* orthorhombic CsK3S2 (space group Ibam, No. 72): PBEsol E_form -1.1 eV/atom